{"formula": "Mn3FeSi4 (01-12)", "sg": "#146", "case": "Si-terminated, with MnSi and Fe beneath", "xc": "DFT-r2SCAN", "E_vac − EF [eV]": 4.96}
{"formula": "GaAs (gallium(III) arsenide)", "case": "Se_As–H_i", "xc": "DFT-r2SCAN", "ε(+2/0) − Ev [eV]": 0.13}
{"formula": "Zn2AlO2N", "sg": "#36", "xc": "r²SCAN with HSE06 band edges", "p-type pinning energy E_pin(p) − E_VBM [eV]": 1.91, "n-type Fermi-level limit below the conduction band edge [eV]": 0.27}
{"formula": "delafossite LaCuO2", "case": "V_O center", "xc": "DFT-HSE06", "remark": "further charges may be stable", "ε(+2/+1) − Ev [eV]": 1.35, "Ec − ε(+2/+1) [eV]": 2.52, "ε(+1/0) − Ev [eV]": 1.74, "Ec − ε(+1/0) [eV]": 2.13}
{"formula": "PdSO3", "sg": "C2/m", "xc": "r²SCAN+rVV10", "S–O nearest-neighbor distance [Å]": 1.51, "Pd–O nearest-neighbor distance [Å]": 2.03}
{"formula": "wurtzite GaN", "sg": "P63mc", "case": "As on N's site next to interstitial H", "xc": "DFT-HSE06", "net spin moment at charge +1 [μB]": 0, "net spin moment at charge -1 [μB]": 0}
{"formula": "BaGe2P2", "sg": "#105", "case": "H_i center", "xc": "DFT-HSE06", "ε(+1/-1) − Ev [eV]": 1.00, "Ec − ε(+1/-1) [eV]": 0.26}
{"formula": "CdAlSbTe", "sg": "#160", "case": "Sb_Te center, growth conditions most conducive to defect formation", "xc": "r²SCAN+rVV10 with HSE06 band edges", "defect formation energy with EF halfway between the VBM and CBM [eV]": 0.22}
{"formula": "DyNbO4 (dysprosium niobate)", "sg": "#88", "case": "V_O center", "xc": "r²SCAN with HSE06 band edges", "remark": "further charges may be stable", "zero-phonon transition energy for hole capture by the q = +1 defect [eV]": 3.23, "lattice relaxation energy for hole capture by the +1 charge state [eV]": 1.21, "average phonon energy ⟨ħω⟩ for hole trapping at a defect of charge +1 [meV]": 51, "Huang–Rhys factor S (lower bound, hole capture, q = +1)": 23.6, "classical NMP hole-capture barrier (initial charge state +1) [eV]": 0.84, "peak emission energy Eem for hole capture at charge +1 (if radiative) [eV]": 2.02}
{"formula": "Na4UO5 (110)", "sg": "#87", "case": "Na-terminated, with O beneath, from the bulk band edges", "xc": "DFT-HSE06", "ionization energy [eV]": 5.35}
{"formula": "β-tantalum oxynitride", "case": "Ni_Ta center", "xc": "DFT-HSE06", "remark": "further charges may be stable", "zero-phonon transition energy for hole capture by the q = -3 defect [eV]": 1.73, "lattice relaxation energy for hole capture by the -3 charge state [eV]": 0.61, "average phonon energy ⟨ħω⟩ for hole trapping at a defect of charge -3 [meV]": 58, "Huang–Rhys factor S (lower bound, hole capture, q = -3)": 10.6, "classical NMP hole-capture barrier (initial charge state -3) [eV]": 0.52, "peak emission energy Eem for hole capture at charge -3 (if radiative) [eV]": 1.12}
{"formula": "Zn4MnS5", "sg": "Cm", "case": "(010) surface, ending in Zn4MnS5 over Zn4MnS5, from the bulk band edges", "xc": "DFT-HSE06", "EA [eV]": 3.33}
{"formula": "rock-salt lanthanum monosulfide (100)", "case": "LaS-terminated, with LaS beneath", "xc": "r²SCAN+rVV10", "outward shift δz of outer La atoms with respect to mid-slab [Å]": -0.16, "outward shift δz of outer S atoms with respect to mid-slab [Å]": 0.13}
{"formula": "beta-zinc pyrovanadate (110)", "sg": "#12", "case": "O-terminated, with O and Zn beneath, from the bulk band edges", "xc": "DFT-r2SCAN", "ionization energy [eV]": 7.52}
{"formula": "Th2FeB10", "sg": "Pbam", "case": "(010) surface, ending in B over B and Th", "xc": "DFT-r2SCAN", "E_vac − EF [eV]": 4.55}
{"formula": "In1.5Sc4.5WO12", "sg": "#148", "case": "statistically disordered mixed crystal", "xc": "DFT-r2SCAN", "formation enthalpy [eV atom⁻¹]": -3.14}
{"formula": "ordered Sc4.5Al1.5N (10-11)", "sg": "#164", "case": "Sc3Al3-terminated, with Sc6N2 beneath and, on the other side, Sc6N2-terminated, with Sc3Al3 beneath", "xc": "DFT-r2SCAN", "average surface energy of the two slab faces [J m⁻²]": 1.40, "isotropic part of the mean tensile surface stress [N/m]": 1.6}
{"formula": "Mg3Pt (0001)", "sg": "#194", "case": "Mg-terminated, with MgPt beneath", "xc": "DFT-r2SCAN", "E_vac − EF [eV]": 3.36}
{"formula": "Pt6Si5", "sg": "P21/m", "case": "(001) surface, ending in Pt over PtSi", "xc": "DFT-r2SCAN", "tensile surface stress τ averaged over in-plane directions [N/m]": 1.6}
{"formula": "olivine-type calcium thiosilicate", "case": "Cl_S center, 8d: 0.17, 0.54, 0.27", "xc": "r²SCAN with HSE06 band edges", "ε(+1/0) − Ev [eV]": 2.68, "Ec − ε(+1/0) [eV]": 1.57, "ε(0/-1) − Ev [eV]": 3.09, "Ec − ε(0/-1) [eV]": 1.16}
{"formula": "ordered AgGaTe0.5Se1.5", "sg": "#5", "case": "F_Te center, growth conditions most conducive to defect formation", "xc": "r²SCAN+rVV10 with HSE06 band edges", "defect formation energy with EF halfway between the VBM and CBM [eV]": 1.61}
{"formula": "Dy3CuGeSe7", "sg": "P63", "case": "Cu on Dy's site, in the growth that favours it most", "xc": "r²SCAN with HSE06 band edges", "remark": "further charges may be stable", "defect formation energy with EF halfway between the VBM and CBM [eV]": 1.39}
{"formula": "Ti3SnO8", "sg": "Immm", "case": "(001) surface, ending in 2 O over Ti3SnO4", "xc": "DFT-r2SCAN", "depth of empty surface states below the conduction band minimum [eV]": 0.32, "tensile surface stress τ averaged over in-plane directions [N/m]": 1.1}
{"formula": "ErBi2O4Cl", "sg": "P4/mmm", "case": "(001) surface, ending in half a plane of Cl over Bi", "xc": "DFT-r2SCAN", "surface energy σ [J m⁻²]": 0.39}
{"formula": "CaSn2O4 (110)", "sg": "#74", "case": "terminated by a half layer of Sn, with O beneath, from the bulk band edges", "xc": "DFT-r2SCAN", "EA [eV]": 2.48}
{"formula": "Sr2Cu3O5", "sg": "#65", "case": "neutral V_Sr center, Sr-rich growth conditions", "xc": "DFT-r2SCAN", "formation energy [eV]": 7.35}
{"formula": "Y5PdAl4 (001)", "sg": "#123", "case": "terminated by a half layer of Pd, with Y beneath", "xc": "DFT-r2SCAN", "surface energy σ [J m⁻²]": 1.43}
{"formula": "ordered Cd0.25Zn0.75Se", "sg": "#38", "case": "Zn_Cd center, growth conditions most conducive to defect formation", "xc": "r²SCAN+rVV10 with HSE06 band edges", "remark": "Its formation energy is below zero at every Fermi level, so either the crystal takes up this defect in bulk, or a competing phase that would limit it isn't listed", "E_f(q = 0, EF = E_VBM) [eV]": -0.19}
{"formula": "LaIr2B2 (001)", "sg": "#70", "case": "Ir-terminated, with LaB2 beneath", "xc": "DFT-r2SCAN", "outward shift δz of outer Ir atoms with respect to mid-slab [Å]": -0.26}
{"formula": "SrLaMgTaO6", "sg": "#7", "case": "Al_Mg center", "xc": "r²SCAN with HSE06 band edges", "remark": "further charges may be stable", "zero-phonon transition energy for hole capture by the q = 0 defect [eV]": 4.95, "lattice relaxation energy for hole capture by the 0 charge state [eV]": 1.05, "average phonon energy ⟨ħω⟩ for hole trapping at a defect of charge 0 [meV]": 67, "Huang–Rhys factor S (lower bound, hole capture, q = 0)": 15.7, "classical NMP hole-capture barrier (initial charge state 0) [eV]": 3.64, "peak emission energy Eem for hole capture at charge 0 (if radiative) [eV]": 3.91}
{"formula": "hexagonal indium manganite (21-30)", "sg": "#185", "case": "terminated by a half layer of O, with 0.5 Mn (out of MnInO), a half layer of O, Mn0.5InO2 (out of MnInO3) and MnInO3 beneath and, on the other side, terminated by Mn0.5O (out of MnInO3), with a half layer of O, Mn0.5InO (out of MnInO), a half layer of O and MnInO3 beneath", "xc": "r²SCAN+U", "average surface energy of the two slab faces [J m⁻²]": 1.05, "occupied surface-state energy referenced to the valence band top [eV]": 0.20, "isotropic part of the mean tensile surface stress [N/m]": 0.9}
{"formula": "Janus SnSeS", "sg": "#156", "case": "Se_S center, growth conditions most conducive to defect formation", "xc": "r²SCAN+rVV10 with HSE06 band edges", "E_f(q = +2, EF = E_VBM) [eV]": 0.24, "E_f(q = +1, EF = E_VBM) [eV]": -0.08, "E_f(q = 0, EF = E_VBM) [eV]": 0.01}